Compound, Space group, System, Method, Density of states within about 0.4 eV of the Fermi level [states/eV per atom]
ordered Zr0.75Ti0.25N, No. 139, "P_N defect (next to 1 Ti and 5 Zr), 1 in 16", DFT-HSE06, 0.331
BiCu3Se4, No. 121, "W_Bi defect, 1 in 4", DFT-PBEsol, 0.498
YLaBC2, No. 107, "B_C^× defect (site 2 of 2), 25-atom cell", DFT-r2SCAN, 0.271
BiNi, No. 63, -, r2SCAN+rVV10, 0.619